Computed values

1. I-42d ZnSnSb2(110)/P-4m2 CdZnTe2(112) [zincblende (110)], coincidence cell 2: r²SCAN+rVV10 with HSE06 band edges (remark: not checked against measurements) valence band step from CdZnTe2 to ZnSnSb2 0.74 eV, conduction band step from CdZnTe2 to ZnSnSb2 -0.43 eV
2. Ta-terminated Ta2N(10−11) covered by Ru(0001): r²SCAN+rVV10 vertical distance across the interface 1.82 angstrom
3. Fm-3m MgSe(100)/P4/nmm LaCuOSe(102): r²SCAN+rVV10 separation work 1.12 J m-2, d_min (film–substrate) 1.99 angstrom, interface dipole Δ 0.36 eV
4. GaN/a-Al0.5Zr0.5O1.5N0.17 interface: r2SCAN (remark: a learned potential made the glass) density of the insulating layer 4.317 g cm⁻³, ε_inf (insulator) 3.955
5. I4/mmm BaO2(001)/F-43m CdSe(100): r²SCAN+rVV10 with HSE06 band edges valence band step from CdSe to BaO2 -0.73 eV, conduction band step from CdSe to BaO2 1.74 eV
6. KSb0.5Ta0.5O3/Bi0.5Y0.5ScO3 heterostructure (substrate: NdScO3(001)): a dielectric-dependent hybrid+SOC valence band step from Bi0.5Y0.5ScO3 to KSb0.5Ta0.5O3 -1.113 eV, theoretical bandgap of KSb0.5Ta0.5O3 4.753 eV, theoretical bandgap of Bi0.5Y0.5ScO3 4.202 eV
7. Bi(0001)/ML WSi2N4 junction: r²SCAN+rVV10 with HSE06 band edges (remark: this method failed a lab check: a barrier's change between two contacts, against spectra) φBn 0.823 eV, φBp 1.871 eV
8. F-43m CdTe(111)B/R3m MoS2(0001): r²SCAN+rVV10 with HSE06 band edges valence band step from MoS2 to CdTe 0.62 eV, conduction band step from MoS2 to CdTe 0.50 eV
9. TiSi(101)/Si(001) junction with Sc replacing Ti at the interface, 1.69·10¹⁴ at./cm²: r2SCAN (remark: an idealized interface; this method failed its lab check) energy of an interstitial in bulk Si relative to the main interface site 2.93 eV, energy with respect to the main interfacial site when replacing titanium in the first atomic layer of TiSi 0.00 eV, energy for Ti-site substitution in the second TiSi atomic layer with respect to the main interfacial site 0.41 eV, E_rel (replacing Ti, TiSi atomic layer 3, ref. main interface site) 0.06 eV, energy at the Ti site in bulk TiSi relative to the main interface site 0.13 eV
10. C2/c BiO2(100)/F-43m GaP(110): r²SCAN+rVV10 with HSE06 band edges valence band step from GaP to BiO2 -1.09 eV, conduction band step from GaP to BiO2 -0.99 eV
11. F-43m SiC(110)/F-43m BAs(110): r²SCAN+rVV10 separation work 2.41 J m-2, d_min (film–substrate) 1.55 angstrom, interface dipole Δ 0.01 eV
12. Pm-3m HfRu(100)/Pm-3m RuAl(110): r²SCAN+rVV10 separation work 4.50 J m-2, d_min (film–substrate) 2.51 angstrom, work function of HfRu minus that of RuAl -0.49 eV
13. SiO2(amorphous)/HfO2(largely crystalline) with a layer of 75% Pr–25% Gd mixed oxide: r²SCAN with HSE06's opening (remark: a learned potential made the glass; 4f levels left out) theoretical band gap of the slab 5.091 eV
14. F-43m CdSe(110)/F-43m InAs(110): r²SCAN+rVV10 valence band step from InAs to CdSe -0.70 eV
15. Be in place of Ge at the interface of GaAs on Ge(001), 1.55×10¹⁴ per cm²: HSE06 solute segregation energy ΔE_seg referenced to a bulk-like site in Ge -0.60 eV
16. ZrIr3 on a β-Ga2O3(100) substrate: r2SCAN interfacial energy per unit area (γ_int) 0.30 J m-2
17. Fm-3m LaS(100)/Pm-3m SrTl(110): r²SCAN+rVV10 separation work 0.85 J m-2, d_min (film–substrate) 2.93 angstrom, work function of LaS minus that of SrTl -1.18 eV
18. F-43m CuBr(100)/F-43m BeTe(100), coincidence cell 2: r²SCAN+rVV10 with HSE06 band edges (remark: not checked against measurements) valence band step from BeTe to CuBr -0.14 eV, conduction band step from BeTe to CuBr -0.34 eV
19. VB(101) covered by Ca(111): r²SCAN+rVV10 ideal work of separation (W_sep) 2.27 J m-2, Wad (capped at 2γ_metal) 1.12 J m-2, wetting angle 0 deg, vertical distance across the interface 2.13 angstrom
20. Bi2O3(−101) covered by Rh(001): r²SCAN+rVV10 with HSE06 band edges φBn 1.65 eV
21. P63/mmc Sm(0001)/R3c LiTaO3(11-20): r²SCAN+rVV10 (remark: this method failed a lab check: work of separation) separation work 2.21 J m-2
22. R-3m Ba3P2O8(0001)/P42/mnm SnO2(101): r²SCAN+rVV10 separation work 0.48 J m-2, d_min (film–substrate) 2.91 angstrom, interface dipole Δ -1.24 eV
23. ZnS0.4375Te0.5625/ZnSe on GaAs(110): HSE06+SOC conduction band step from ZnS0.4375Te0.5625 to ZnSe -0.377 eV, valence band step from ZnSe to ZnS0.4375Te0.5625 0.651 eV, theoretical bandgap of ZnS0.4375Te0.5625 2.045 eV, theoretical bandgap of ZnSe 2.318 eV
24. Ga0.8125In0.1875N/GaN heterostructure (substrate: In0.375Al0.625N(10−10)): HSE06+SOC (remark: this method failed a lab check: barrier for holes) valence band step from GaN to Ga0.8125In0.1875N 0.049 eV